{"formula": "hexagonal LaYBr₃Cl₃", "sg": "P6̄", "case": "superlattice with 1/1 periodicity", "xc": "DFT-PBE", "electron band mass [m_0]": 2.01}
{"formula": "tetragonal YCu₂SiGe", "sg": "I4mm", "xc": "DFT-PBE", "average volume per atom [Å³ per atom]": 16}
{"formula": "hexagonal MgPtTlSi", "sg": "P6₃mc", "xc": "PET-OMAD-S (machine-learned potential)", "formation energy from the elements [eV per atom]": -0.3}
{"formula": "Ag2CuAuPd2Sn2", "sg": "Pm", "case": "1 + 1 superlattice", "xc": "DFT-PBEsol", "formation energy from the elements [eV per atom]": -0.2}
{"formula": "B2 LiMg", "sg": "Pm3̄m", "xc": "DFT (LDA)", "D(E) averaged from about 0.4 eV below to about 0.4 eV above EF [states/eV per atom]": 0.415}
{"formula": "trigonal CoNiAsP", "sg": "P3̄m1", "case": "superlattice with 2/2 periodicity", "xc": "DFT-PBEsol", "D(E) averaged from about 0.4 eV below to about 0.4 eV above EF [states/eV per atom]": 0.604}
{"formula": "tetragonal SnGeSi₄", "sg": "I4̄m2", "case": "superlattice with 1/1 periodicity", "xc": "PET-OMat-S (machine-learned potential)", "formation energy from the elements [eV per atom]": 0.1}
{"formula": "tetragonal Ti₂AgLi", "sg": "P4mm", "xc": "r2SCAN+D3(BJ)", "formation energy from the elements [eV per atom]": 0.0}
{"formula": "NaAgTe", "sg": "P4/nmm", "xc": "DFT (LDA)", "remark": "doubtful: the gap is so narrow that the bands may be inverted", "electron band mass [m_0]": 0.05}
{"formula": "trigonal TaNbSe₂Te₂", "sg": "P3m1", "xc": "r2SCAN+D3(BJ)", "ρ [g/cm^3]": 7.686, "nearest-neighbor distance averaged over all atoms [Å]": 2.662, "a [Å]": 3.566, "length of lattice vector c [Å]": 13.48, "mean nearest-neighbour (NN) distance of selenium for a coordination number of 3 [Å]": 2.593}
{"formula": "tetragonal SrGa₂", "sg": "I4₁/amd", "xc": "revPBE+D3(BJ)", "D(E) averaged from about 0.4 eV below to about 0.4 eV above EF [states/eV per atom]": 0.567}
{"formula": "WS₂", "case": "nanosheet, two monolayers stacked with a 180° twist, sulfur over hollow sites", "xc": "PBE+D3(BJ)", "VBM depth below vacuum [eV]": 5.3}
{"formula": "tetragonal Al₄SbAsBi₂", "sg": "P4̄m2", "case": "superlattice with 1/1 periodicity", "xc": "revPBE", "remark": "doubtful: it includes the strain energy of another functional's geometry", "formation energy from the elements [eV per atom]": -0.1}
{"formula": "Zn3S2Se", "sg": "R3", "xc": "PET-MAD-S 1.6 (machine-learned potential)", "formation energy from the elements [eV per atom]": -1.0}
{"formula": "In2Al2P2BiSb", "sg": "Pc", "case": "2 + 2 superlattice", "xc": "DFT-PBE", "calculated Eg [eV]": 0.0}
{"formula": "InAl2PAs2", "sg": "Imm2", "xc": "DFT-PBE", "electron band mass [m_0]": 0.09}